Simulation summary

Within HISS + one-dimensional multiphonon theory with HSE06 coupling, the Bi_Si-Si_i associate in diamond cubic Si (net spin 1 μB at charge 0 and 0 μB at charge -1) (remark: it has rearranged away from the named sites; other routes probably dominate; such values missed their lab check badly, and real capture can be far faster) is found to have a direct multiphonon capture cross-section at 300 K (electron capture at charge 0) of 1.1e-18 cm².
Within r2SCAN, the 180° domain wall on (11-20) in R3c LiTaO3 (the Y wall, at +3% biaxial strain across the polar axis) is found to have a wall width 2ξ of a tanh profile of 2.9 Å.
The reaction Si-O + H2 → Si-H + H-O of one molecule with one Si-O bond in amorphous Si44O66 (SiOₓ, x = 1.5) (at one 1.62 Å bond picked as typical, with the attacked Si bonded to 3 O and 1 Si, and the leaving O to 2 Si at an angle of 148° to the bond, at the transition state) was studied in r2SCAN+rVV10 (remark: the glass is a bond-switching model), where its imaginary wavenumber with the rest of the glass held still equals 925 cm-1, its distance from the attacked Si to the leaving O equals 1.96 Å, its distance from the attacked Si to the molecule's attacking H equals 1.63 Å, its distance from the molecule's attacking H to the transferred H equals 1.04 Å and its distance from the leaving O to the transferred H equals 1.18 Å.
A Ga atom (bonded to 4 O; 3.53 Å from the defect) at an O vacancy holding one H (charge +1; as H on metal; the missing O was bonded to 1 Ga and 3 Zn; nearest metals Zn at 1.8 Å, Zn at 2.0 Å, Zn at 2.3 Å, Ga at 2.9 Å and Zn at 3.4 Å) in amorphous In-Ga-Zn oxide (In:Ga:Zn = 2:1:3) was studied in r2SCAN (remark: such values missed their lab check; a learned potential made the glass), where its quadrupole coupling C_Q of ⁷¹Ga equals 5.4 MHz and its field-gradient asymmetry η equals 0.48.
Within r2SCAN, an O atom (bonded to 3 Zn; 2.95 Å from the defect) at an O vacancy holding one H (charge +1; as H on metal; the missing O was bonded to 1 Ga and 3 Zn; nearest metals Zn at 1.7 Å, Zn at 2.3 Å, Zn at 2.5 Å, Zn at 2.6 Å and Ga at 3.3 Å) in a-GaZnO (Ga:Zn = 1:2) (remark: not checked against measurements; a learned potential made the glass; includes a lasting rearrangement of the glass; without the cell's charged background, about 0.2 eV higher per unit of positive charge; with the core hole its sign may differ) is found to have an initial-state O 1s binding-energy shift (relative to its element's mean in the defect-free film) of -0.40 eV and an initial-state O 1s binding-energy shift (relative to the same atom without the defect) of 0.09 eV.
gaseous SeMe(OSiMe3)⁻ (doublet, anion of: methyl(trimethylsiloxo)selenium) was studied in ωB97X-D3(BJ), where its Hirshfeld charge on the Se atom equals -0.18 e, its Hirshfeld charge on the methyl ligand equals -0.10 e, its Hirshfeld charge on the trimethylsiloxo ligand equals -0.72 e, its Hirshfeld spin population on the Se atom equals 0.68, its Hirshfeld spin population on the methyl ligand equals 0.04 and its Hirshfeld spin population on the trimethylsiloxo ligand equals 0.28.
Within LAK + Landauer transport, silicon at a Σ7 (321)[-111] symmetrical tilt grain boundary in face-centered cubic copper (substituting for Cu, 1.05 solute atoms per nm²) (remark: the same calculation in r2SCAN missed its lab check on pure metals' clean boundaries; may not be converged) is found to have a specific resistance added to the clean boundary's of 0.030 fΩ m², a specific resistance of 0.192 fΩ m², a mean electron reflection probability of 18.0 % and a Landauer conductance per area of 0.9364 ×10¹⁵ S/m².
Sb on In's site in zinc-blende InP (F-43m) (net spin 1 μB at charge +1 and 0 μB at charge 0) was studied in HISS (remark: such values missed their lab check), where its relaxation energy (charge +1, from the geometry of charge 0) equals 0.21 eV, its Huang Rhys factor (charge +1, from the geometry of charge 0) equals 9.1, its effective phonon energy (charge +1, along the +1/0 configuration coordinate) equals 21 meV, its relaxation energy (charge 0, from the geometry of charge +1) equals 0.21 eV, its Huang Rhys factor (charge 0, from the geometry of charge +1) equals 9.2 and its effective phonon energy (charge 0, along the +1/0 configuration coordinate) equals 21 meV.